First-principles data

1. tetragonal Ti9SnO20 in I-4, #82, element: O: HSE06, with a core hole difference between the highest and lowest site-resolved oxygen 1s binding energies in HSE06 0.19 eV